Computed values

Formula, Symmetry, Case, expt., Method, Remark, Result
Na2Zn2SiSe, #99, -3% biaxial strain in the (001) plane, -, PBEsol, -, out-of-plane strain ε⊥ for the (001) orientation 2.113 %
ordered RuGe0.25Si0.75, #146, -, -, HSE06@PBE, -, theoretical minimum direct band gap 0.418 eV
ordered TlI0.5Br0.5, #123, -, -, PBE, -, harmonic average of the effective mass of holes over crystal directions 0.300 mₑ
Al2InGaO6, R3, -, -, SevenNet-l3i5 (machine-learned potential), -, volume per atom 10.1 Å^3/atom
CsLuS2, #166, -, -, PBE0@PBE, -, theoretical minimum direct band gap 4.562 eV
LaFeO3, #167, spins alternating (0001) planes, LaFeO3 (Pnma): ordered moment = 4.6 μB (for Fe), LDA, -, largest local magnetic moment (spin contribution) 3.839 μ_B
HfPtSi2, #26, -1.2% biaxial strain in the (010) plane, -, PET-OMat-S (machine-learned potential), -, "energy relative to the unstrained structure 2.603 meV atom⁻¹; average in-plane normal stress (+ tensile, − compressive) -2.182 GPa"
TiHfCN, #6, +0.8% uniaxial strain along [001], -, PBEsol, -, volume per atom 10.8 Å^3/atom
Cd3ZnS2Se2, #156, -, -, MACE-MPA-0 (machine-learned potential), -, volume per atom 26.6 Å^3/atom
HoCo8NiSi2, #141, -, -, PBE, -, length of lattice vector a 9.633 Å; lattice parameter c 6.261 Å
B2 YZn, -, -, -, LDA, without LO-TO splitting, highest Γ-point phonon frequency 151 cm^-1
AsVTe4, #65, at 0.5 GPa, -, PBE, -, volume per atom 29.6 Å^3/atom